La2SnO5 (P21/c) by r2SCAN -> shear modulus 48 GPa, Young's modulus 128 GPa
ZrSnSe4 (#164) by r2SCAN -> shear modulus 16 GPa, Young's modulus 40 GPa